First-principles data

At the DFT-r2SCAN level, sanguite (potassium copper trichloride) shows a largest site-resolved magnetic moment of 0.58 μB, a saturation magnetisation μ_0M_s of 0.00 T and an energy gain of the FM state over the most stable alternative spin configuration of -4 meV per magnetic atom.
According to HSE06+D3, TlTaN$_{2}$ (R$\bar{3}$m, rhombohedral) has a ΔE$_{f}$ of -0.5 eV per atom.